First-principles data

Compound	Space group	System	Functional	Result
Cu₃TeS₃Cl	R3m, No. 160	+3% shear strain between [1-100] and [11-20]	WC	average electron effective mass 0.55 mₑ
N₂PCl	P3m1, No. 156	-	LDA	electronic DOS in a window of about ±0.4 eV centered on the Fermi energy 0.355 states/eV per atom
Ni3Cu5	P2/m	-0.75% biaxial strain in the (010) plane	SevenNet-0 (machine-learned potential)	energy relative to the unstrained structure 0.793 meV per atom; average in-plane stress (tensile positive) -1.478 GPa
PbSnS2	-	sheet	PBEsol	hole effective mass (harmonic mean over directions) 0.363 mₑ